DFT results

According to GFN1-xTB (tight binding), S₂Se₂TiW (P6̄m2, #187) (+1.2% biaxial strain in the (0001) plane) (remark: doubtful: it relaxed to a cell whose proportions differ from the given one's by over 8%) has a density of states N(E) averaged over approximately E_F ± 0.2 eV of 0.826 states/eV per atom, a strain energy of 2.879 meV per atom and an average in-plane stress (tensile positive) of 2.134 GPa. At the PBEsol+SOC level, the rhenium chloride ReCl₆ (P3̄1m, #162) (+2% biaxial strain in the (0001) plane) shows a density of states N(E) averaged over approximately E_F ± 0.2 eV of 0.688 states/eV per atom, a largest local magnetic moment (spin contribution) of 0.580 μB and a magnitude of the largest atomic orbital magnetic moment of 0.186 μB. According to r2SCAN+rVV10, PtSe₃TeZr (Pm, #6) has a density of states N(E) averaged over approximately E_F ± 0.2 eV of 0.124 states/eV per atom. According to PBEsol+D3(BJ), AlAsGa₂P₂ (I4/mmm, #139) has a density of states N(E) averaged over approximately E_F ± 0.2 eV of 0.474 states/eV per atom. According to DFT (PBEsol), intermetallic CaMnAlIn₂ (P4/mmm, #123) (on the lattice of BaMnAlIn2) (remark: doubtful) has a density of states N(E) averaged over approximately E_F ± 0.2 eV of 0.399 states/eV per atom and a largest local magnetic moment (spin contribution) of 0.000 μB. According to DFT (PBEsol), Mg2RuCu (P4/mmm) (+3% biaxial strain in the (110) plane, other dimensions held) has a density of states N(E) averaged over approximately E_F ± 0.2 eV of 0.482 states/eV per atom, a ⟨v_F⟩ of 4.223 10⁵ m/s, a strain energy of 18.57 meV per atom and an average in-plane stress (tensile positive) of 6.432 GPa. At the HISS+SOC level, intermetallic ScHfIn₄ (F4̄3m, #216) shows a density of states N(E) averaged over approximately E_F ± 0.2 eV of 0.362 states/eV per atom. According to DFT-LDA, rutile O₂W (P4₂/mnm, #136) (at 4.5 GPa) has a density of states N(E) averaged over approximately E_F ± 0.2 eV of 0.269 states/eV per atom. According to r2SCAN meta-GGA, ordered Sr₀.₂Ca₀.₈Ag (P4/mmm, #123) (-1% biaxial strain in the (001) plane) has a density of states N(E) averaged over approximately E_F ± 0.2 eV of 0.685 states/eV per atom, a strain energy of 1.272 meV per atom and an average in-plane stress (tensile positive) of -0.766 GPa. According to rSCAN, intermetallic VRu₃ (Pm3̄m, #221) (on the lattice of VCo3) has a density of states N(E) averaged over approximately E_F ± 0.2 eV of 0.771 states/eV per atom and a ⟨v_F⟩ of 6.439 10⁵ m/s. According to r2SCAN meta-GGA, ordered Cs₀.₅Rb₁.₅CuSn (Pm, #6) (+0.5% biaxial strain in the (010) plane) has a density of states N(E) averaged over approximately E_F ± 0.2 eV of 0.681 states/eV per atom, a strain energy of 0.119 meV per atom and an average in-plane stress (tensile positive) of 0.136 GPa. According to HSE06 hybrid DFT, the manganese ruthenium germanide Mn₄RuGe (Cmmm, #65) has a density of states N(E) averaged over approximately E_F ± 0.2 eV of 0.445 states/eV per atom, an electron spin polarization in an energy window around E_F of -31.00 % and a largest local magnetic moment (spin contribution) of 4.284 μB.